transition-state theory on rev-vdW-DF2//r2SCAN+rVV10 (no better than guessing on published processes) gives the initial uptake of bis(ethylcyclopentadienyl)ruthenium after the inhibitor aniline (100 Pa; a layer with a one-molecule gap in each cell wherever it stays) on bare TiN(100) compared with a-Si<sub>3</sub>N<sub>4</sub> terminated by 4.3 NH<sub>2</sub> and 4.3 NH groups per nm² (precursor at 10 Pa) (remark: this method missed its lab check on sticking probabilities; first steps on ideal surfaces, not a film's selectivity; one patch of a glass that a learned potential made; the slab has a lower form; this approach missed its lab check on selectivity; uptake on Si3N4 is rough; uptake on TiN(100) may be too low) a log10 of the uptake rate on TiN(100) over that on Si3N4 (150 °C) of -33.3, a log10 of the uptake rate on TiN(100) over that on Si3N4 (250 °C) of -26.9 and a log10 of the uptake rate on TiN(100) over that on Si3N4 (350 °C) of -22.4.